ωB97X-D3(BJ) predicts that the reactant complex (RC) for the ligand-exchange reaction RuHCl₃ + BH₃ → RuH₂Cl₂ + BH₂Cl in the gas phase (singlet state) has a length of the Ru–Cl bond that is cleaved in the reaction of 2.19 Å, a Ru-Cl MBO (bond broken on reaction) of 1.12, a length of the B–H bond that is cleaved in the reaction of 1.31 Å, a B-H MBO (bond broken on reaction) of 0.55, a Ru–H distance (bond formed in the reaction) of 1.75 Å and a Ru-H Mayer bond order (bond formed by the reaction) of 0.36.
ωB97X-D3(BJ) predicts that the transition state of the gas-phase ligand metathesis of RuHCl₃ with SiH₄ yielding RuH₂Cl₂ and SiH₃Cl (singlet pathway) (remark: spin-contaminated) has a length of the Ru-Cl bond being cleaved of 2.39 Å, a MBO of the breaking Ru–Cl bond of 0.69, a length of the Si-H bond being cleaved of 1.97 Å, a MBO of the breaking Si–H bond of 0.19, a r_Ru–H (forming bond) of 1.58 Å and a Ru–H Mayer bond order (forming bond) of 0.74.
ωB97X-D3(BJ) gives the gas-phase reaction Ru(C2H5)Cp(CO)2 + SiCl(OSiH3)3 → Ru(C2H5)Cl(CO)2 + Si(OSiH3)3(cyclo[CHCHCHCHCH]) (second reactant: a molecular model of a chloride; surface modeled: silica) a r(Ru–Cl) for the bond formed in the first product of 2.32 Å, a Mayer bond order (MBO) of the newly formed Ru–Cl bond in the first product of 0.84, a q_Ru (Hirshfeld, product 1) of 0.35 e, an interatomic distance R(Si-C) of the newly created bond in the second product of 1.87 Å, a MBO of the newly formed Si–C bond in product 2 of 0.98 and a partial atomic charge (Hirshfeld) of the reaction-center Si in product 2 of 0.56 e.
ωB97X-D3(BJ) predicts that the homogeneous gas reaction in which RuF₅ and TiCl₄ swap ligands to yield RuClF₄ and TiCl₃F has a r(Ru–Cl) for the bond formed in the first product of 2.14 Å, a Mayer bond order (MBO) of the newly formed Ru–Cl bond in the first product of 1.23, a q_Ru (Hirshfeld, product 1) of 0.91 e, an interatomic distance R(Ti-F) of the newly created bond in the second product of 1.73 Å, a MBO of the newly formed Ti–F bond in product 2 of 1.03 and a q(Ti) (Hirshfeld, second product) of 0.52 e.